When the reaction AlH3(N(CH3)3)* → AlH2(N(CH3)3)* + H* on Al-terminated θ-CuAl2(001) precovered with 2.2 acac per nm² (1.83 nm² cell, acac: acetylacetonate) is calculated with harmonic transition-state theory on optB88-vdW//rev-vdW-DF2 (remark: the same calculation in rev-vdW-DF2 missed its lab check on clean surfaces' barriers; the layer has a lower arrangement that the search missed; the barrier may be too high, as the path starts above the reactants' lowest state; the layer rearranges into a higher form than its reference, and a lower one may exist; may be too fast, as any rise to the separated fragments isn't counted), the base-10 logarithm of the reaction probability per incident gas molecule at 300 °C, if not blocked by the layer is -4.1.